Calculations on a zinc-on-aluminum substitution paired with a zinc-on-aluminum substitution (Zn_Al–Zn_Al) in wurtzite AlN (charge +1, spin 3/2, about Cs symmetry, nucleus: Al with 4 N at 1.88 to 1.89 Å, 3.73 Å from the atom with the most spin, mean of 2 alike) with PBEsol on HSE06 geometries yield a quadrupole coupling constant C_Q(²⁷Al) of -2.11 MHz and a Voronoi spin population of the atom of 0.004 electrons.
Calculations on a palladium-on-aluminum substitution (Pd_Al) in sapphire (Al2O3) (charge -1, spin 1, about C3 symmetry, nucleus: Al with 6 O at 1.81 to 1.99 Å, 3.56 Å from the atom with the most spin, mean of 3 alike) with DD-PBE0 on HSE06 geometries yield a quadrupole coupling constant C_Q(²⁷Al) of -4.38 MHz and a Voronoi spin population of the atom of 0.002 electrons.